DFT results

| compound | symmetry | functional | result |
|---|---|---|---|
| tetragonal Y2FeIr4Ge3 | P-4m2, No. 115 | r2SCAN meta-GGA | ρλ along the worst axis 47.3 ×10⁻¹⁶ Ω m² |
| Ba2Ag3InSb4 | P-4m2 | r2SCAN+rVV10 | occupation n_5p per In atom 2.1; occupation n_5s per Sb atom 1.7; occupied Sb 5s band center relative to the Fermi level -9.55 eV; occupation n_5p per Sb atom 4.0; occupied Sb 5p band center relative to the Fermi level -2.96 eV |
| trigonal TaGeSi | P3212, No. 153 | r2SCAN meta-GGA | occupation n_5d per Ta atom 4.3; occupied Ta 5d band center relative to the Fermi level -3.08 eV; occupation n_4s per Ge atom 1.3; occupied Ge 4s band center relative to the Fermi level -9.35 eV; occupation n_4p per Ge atom 2.7; occupied Ge 4p band center relative to the Fermi level -4.60 eV |
| VMoCoPt | Pmmm | r2SCAN meta-GGA | unscreened intraband plasma energy 5.16 eV; lowest principal unscreened plasma frequency 4.63 eV; lowest plasmon energy 12.96 eV; −ε′/ε″ (633 nm) 0.04; fraction of incident sunlight absorbed by an opaque specimen 34 %; daylight transmittance of a 10 nm film 12 % |